4H-SiC in P63mc, V_C–F_C center, 4H polytype, charge +1, on the C site with 4 Si at 1.89 Å and the C site with 4 Si at 1.88 to 1.90 Å, atom: F with 1 Si at 1.64 Å, part of the defect
functional: DFT (r2SCAN)
ground-state Bader charge of F: -0.96 e

bare monoclinic HfO2(001), F atom (bonded to Hf of the surface; accepting an H bond from O) of reacted HF (split into F (on Hf) and H (on O)), coverage 0.95 per nm²
functional: r²SCAN on r²SCAN+rVV10 geometries
remark: the surface is metastable, as it has a lower form; other products may be lower
ground-state Bader charge of F: -0.74 e
F Bader charge (core-hole state, incl. hole charge): 0.03 e
change in adsorbate Bader electron population from the ground state to the core-hole state (overestimates electron transfer): 0.23

monoclinic HfO2(010) between TiN(001) electrodes, added F atom (bonded to 2 Hf at 2.06 to 2.26 Å and 1 Ti at 2.16 Å; 2.0 Å into the monoclinic HfO2(010) from the electrode's outer plane) at interstitial F (2.0 Å into the monoclinic HfO2(010) from the electrode's outer plane) in a stack
functional: DFT (r2SCAN)
remark: one small model of the interface; the stack has a lower, rebuilt form; includes a wider rearrangement of the stack; atoms move off their sites
ground-state Bader charge of F: -0.81 e
electron accumulation on the atom upon its core ionization, counted over bands within approx. 1 eV of the Fermi level: 0.00

TiSi2 in Cmcm, F migration by the interstitial mechanism, at the highest saddle for diffusion in three dimensions, F next to 2 Si and 2 Ti
functional: DFT (r2SCAN)
QTAIM atomic charge q(F): -1.03 e
V_Bader(F): 8.5 Å^3

clean, dimerized Si0.5Ge0.5(100) with p(2x2) dimer buckling, F atom (bonded to C; one of 6 alike) of intact adsorbed hexafluoroacetylacetone (enol), surface coverage 0.82 nm⁻²
functional: r²SCAN on r²SCAN+rVV10 geometries
remark: one random arrangement of the alloy
ground-state Bader charge of F: -0.67 e
F Bader charge (core-hole state, incl. hole charge): 0.07 e
change in adsorbate Bader electron population from the ground state to the core-hole state (overestimates electron transfer): 0.18
initial-state F 1s CLS range over like atoms (max − min): 0.33 eV

clean Al(111) surface, F atom (in CF; bonded to C) of reacted CF2 (split into CF (on Al) and F (on Al)), surface coverage 0.91 nm⁻²
functional: r²SCAN on r²SCAN+rVV10 geometries
remark: other products may be lower
ground-state Bader charge of F: -0.65 e
F Bader charge (core-hole state, incl. hole charge): 0.01 e
change in adsorbate Bader electron population from the ground state to the core-hole state (overestimates electron transfer): 0.74

clean Mo(110) surface, F atom (bonded to 3 Mo of the surface) of the adsorbed product of the step WF6 → WF5* + F*, surface coverage 0.89 nm⁻²
functional: r²SCAN on r²SCAN+rVV10 geometries
remark: the product may have lower forms
ground-state Bader charge of F: -0.74 e
F Bader charge (core-hole state, incl. hole charge): -0.08 e
change in adsorbate Bader electron population from the ground state to the core-hole state (overestimates electron transfer): 0.38

dried a-SiO2 slab with a free OH coverage of 1.4 nm⁻² and strained Si exposed at the surface, F atom (in FXe; bonded to Xe; accepting an H bond from O) of reacted XeF2 (split into FXe (on O) and F (on Si)), surface coverage 0.69 nm⁻²
functional: r²SCAN on r²SCAN+rVV10 geometries
remark: one small patch, and a learned potential made the glass; the surface is metastable, as it has a lower form; other products may be lower
ground-state Bader charge of F: -0.64 e
F Bader charge (core-hole state, incl. hole charge): 0.02 e
change in adsorbate Bader electron population from the ground state to the core-hole state (overestimates electron transfer): 0.35

clean Ru(0001) surface, F atom (in F3W; bonded to W) of the adsorbed product of the step WF4* → WF3* + F* (earlier: WF6 dissociates at its bond to F, then the fragment gives F to the face), surface coverage 0.99 nm⁻²
functional: r²SCAN on r²SCAN+rVV10 geometries
remark: the product may have lower forms
ground-state Bader charge of F: -0.62 e
F Bader charge (core-hole state, incl. hole charge): 0.02 e
change in adsorbate Bader electron population from the ground state to the core-hole state (overestimates electron transfer): 0.91

clean RuAl(110) slab, F atom (bonded to W, and to Al of the surface; F-W 2.05 Å, F-surface Al 1.89 Å; one of 2 alike) of intact adsorbed WF6, surface coverage 1.00 nm⁻²
functional: r²SCAN on r²SCAN+rVV10 geometries
remark: partly dissociated, with a bond stretched by over 18%; at best metastable, as a reacted form is lower
ground-state Bader charge of F: -0.79 e
F Bader charge (core-hole state, incl. hole charge): -0.08 e
change in adsorbate Bader electron population from the ground state to the core-hole state (overestimates electron transfer): 0.56

β-Si3N4 (0001) with surface densities of 6.0 nm⁻² for NH2 and 6.0 nm⁻² for NH, F atom (bonded to N of the surface) of reacted F2 (split into FH2N (with NH2 from the slab, with no bond to the surface) and F (on Si)), surface coverage 0.67 nm⁻²
functional: r²SCAN on r²SCAN+rVV10 geometries
remark: other products may be lower; less sure, as electrons probably drifted into a level that the hole pulls down
F Bader charge (core-hole state, incl. hole charge): 0.16 e
change in adsorbate Bader electron population from the ground state to the core-hole state (overestimates electron transfer): 0.45

gaseous chlorine trifluoride (ClF3), F atom (bonded to Cl; F-Cl 1.61 Å), isolated gas-phase molecule
functional: r²SCAN on r²SCAN+rVV10 geometries
ground-state Bader charge of F: -0.37 e
F Bader charge (core-hole state, incl. hole charge): 0.15 e

bare (010) surface of NiSi (space group Pnma, b < a and b < c), F atom (bonded to Si of the surface; one of 2 alike) of reacted F2 (split into 2 × F (on Si)), surface coverage 0.89 nm⁻²
functional: r²SCAN on r²SCAN+rVV10 geometries
remark: the thin slab distorts; the surface is metastable, as it has a lower form; other products may be lower
ground-state Bader charge of F: -0.86 e
F Bader charge (core-hole state, incl. hole charge): -0.08 e
change in adsorbate Bader electron population from the ground state to the core-hole state (overestimates electron transfer): 0.24

hydrogen-passivated Si(100)-2×1 surface with a single H on every dimer atom, F atom (bonded to Ta; F-Ta 1.84 Å) of intact adsorbed TaF5, surface coverage 0.85 nm⁻²
functional: r²SCAN on r²SCAN+rVV10 geometries
ground-state Bader charge of F: -0.60 e
F Bader charge (core-hole state, incl. hole charge): 0.07 e
change in adsorbate Bader electron population from the ground state to the core-hole state (overestimates electron transfer): 0.18

hydroxylated α-Al2O3(0001), with 15.3 bridging OH per nm², F atom (in F5Mo; bonded to Mo) of the adsorbed product of the step O-H* + MoF6 → O-MoF5* + HF, coverage 0.73 per nm²
functional: r²SCAN on r²SCAN+rVV10 geometries
remark: the product may have lower forms; less sure, as electrons probably drifted into a level that the hole pulls down; a charge-transfer final state, so the main line may lie higher
F Bader charge (core-hole state, incl. hole charge): 0.05 e
change in adsorbate Bader electron population from the ground state to the core-hole state (overestimates electron transfer): 0.43

ZrN in Fm-3m, F trapped at a vacancy of Zr, F next to 3 Zr and 4 N
functional: DFT (r2SCAN)
QTAIM atomic charge q(F): -0.76 e
V_Bader(F): 9.6 Å^3

amorphous InGaZnO4 with 6.9 OH groups/nm², F atom (bonded to W; accepting an H bond from O; one of 4 alike) of intact adsorbed WF6, surface coverage 0.86 nm⁻²
functional: r²SCAN on r²SCAN+rVV10 geometries
remark: one small patch, and a learned potential made the glass; the surface is metastable, as it has a lower form; a bond of the surface opens
ground-state Bader charge of F: -0.65 e
F Bader charge (core-hole state, incl. hole charge): 0.03 e
change in adsorbate Bader electron population from the ground state to the core-hole state (overestimates electron transfer): 0.21
initial-state F 1s CLS range over like atoms (max − min): 0.23 eV

clean AlN(10-10) slab, F atom (bonded to Al of the surface; F-surface Al 1.69 Å; one of 2 alike) of reacted SF6 (split into F3S (on N) and 3 × F (on Al)), surface coverage 1.08 nm⁻²
functional: r²SCAN on r²SCAN+rVV10 geometries
remark: other products may be lower
ground-state Bader charge of F: -0.87 e
F Bader charge (core-hole state, incl. hole charge): -0.03 e
change in adsorbate Bader electron population from the ground state to the core-hole state (overestimates electron transfer): 0.15
initial-state F 1s CLS range over like atoms (max − min): 0.08 eV

alpha-GaN, F_N–B_Ga center, charge +2, atom: F with 3 Ga at 2.08 to 2.13 Å, part of the defect
functional: DFT (r2SCAN)
ground-state Bader charge of F: -0.81 e

c-In2O3, H_i–F_i center, charge 0, atom: F with 3 In at 2.14 to 2.43 Å and 5 O at 2.45 to 2.72 Å, part of the defect
functional: DFT (r2SCAN)
ground-state Bader charge of F: -0.80 e

cubic Co in Fm-3m, F bound to a monovacancy, ferromagnetic, F with 9 Co neighbors
functional: RPBE
QTAIM atomic charge q(F): -0.71 e
V_Bader(F): 9.4 Å^3
magnetic moment on the F atom: 0.10 μB
net magnetic moment change vs. the perfect lattice: -1.1 μB

hexagonal TaN (tantalum nitride) in P-6m2, F_i center, most stable position, F coordination: 3 Ta + 6 N
functional: DFT (r2SCAN)
QTAIM atomic charge q(F): -0.72 e
V_Bader(F): 6.5 Å^3

monoclinic ZrO2 in P21/c, V_O–F_O center, charge -1, on the O site with 4 Zr at 2.15 to 2.27 Å and the O site with 3 Zr at 2.05 to 2.16 Å, atom: F with 3 Zr at 2.13 to 2.28 Å and 3 O at 2.54 to 2.71 Å, part of the defect
functional: DFT (r2SCAN)
ground-state Bader charge of F: -0.81 e

excess fluorine atom in a-TaN, in one cell, at the highest saddle of the easiest endless path, with nearby atoms Ta 2.07, N 2.21, N 2.22, N 2.22, Ta 2.22 Å away
functional: DFT (r2SCAN)
remark: a learned potential made the glass
Bader charge QB of fluorine: -0.75 e
estimated fluorine partial volume v_F: 6.6 Å^3
largest displacement of any host atom (here N): 0.36 Å

TiN(111), with a full layer of O in the places of the next N, and H on one O in three, F atom (bonded to Hf) of intact adsorbed HfF4, coverage 1.08 per nm²
functional: r²SCAN on r²SCAN+rVV10 geometries
remark: an idealized termination
ground-state Bader charge of F: -0.68 e

molybdenite (MoS2) in P63/mmc, O_S–F_S center, 2H polytype, at the measured lattice, charge +1, atom: F with 3 Mo at 2.21 to 2.22 Å and 1 O at 2.38 Å, part of the defect
functional: DFT (r2SCAN)
ground-state Bader charge of F: -0.70 e

clean NiAl(110) slab, F atom (bonded to W; F-W 1.88 Å) of intact adsorbed WF6, surface coverage 1.08 nm⁻²
functional: r²SCAN on r²SCAN+rVV10 geometries
remark: partly dissociated, with a bond stretched by over 18%; may be in another magnetic state; at best metastable, as a reacted form is lower
ground-state Bader charge of F: -0.57 e
F Bader charge (core-hole state, incl. hole charge): 0.02 e
change in adsorbate Bader electron population from the ground state to the core-hole state (overestimates electron transfer): 0.86

bare Rh(111), F atom (bonded to Mo, and to Rh of the surface; one of 4 alike) of intact adsorbed MoF6, coverage 1.01 per nm²
functional: r²SCAN on r²SCAN+rVV10 geometries
ground-state Bader charge of F: -0.61 e
F Bader charge (core-hole state, incl. hole charge): -0.02 e
change in adsorbate Bader electron population from the ground state to the core-hole state (overestimates electron transfer): 0.59
initial-state F 1s CLS range over like atoms (max − min): 0.55 eV

clean W(110) surface, F atom (bonded to 2 W of the surface) of the adsorbed product of the step WF6 → WF5* + F*, surface coverage 0.88 nm⁻²
functional: r²SCAN on r²SCAN+rVV10 geometries
remark: the product may have lower forms
ground-state Bader charge of F: -0.72 e
F Bader charge (core-hole state, incl. hole charge): -0.06 e
change in adsorbate Bader electron population from the ground state to the core-hole state (overestimates electron transfer): 0.40

cubic RhAl intermetallic in Pm-3m, bound F–vacancy pair, with the vacancy on the Al site,, F adjacent to 8 Rh and 6 Al
functional: DFT (r2SCAN)
QTAIM atomic charge q(F): -0.74 e
V_Bader(F): 9.6 Å^3

clean MgO(100) slab, F atom (bonded to Si, and to Mg of the surface; one of 4 alike) of intact adsorbed SiF4, surface coverage 0.71 nm⁻²
functional: r²SCAN on r²SCAN+rVV10 geometries
ground-state Bader charge of F: -0.86 e
F Bader charge (core-hole state, incl. hole charge): -0.04 e
change in adsorbate Bader electron population from the ground state to the core-hole state (overestimates electron transfer): 0.13

cubic Cu in Fm-3m, fluorine interstitial at a coherent twin boundary (CTB) lying on (111)
functional: DFT (r2SCAN)
fluorine Bader net charge at the most energetically favourable site within the fault: -0.80 e
distance between fluorine and its closest atom at the energetically most favorable site in the fault: 2.026 Å
Bader charge on F in the bulk-like region far from the fault: -0.76 e
dNN(F) far from the fault: 1.918 Å
relaxation volume far from the fault: 16.3 Å^3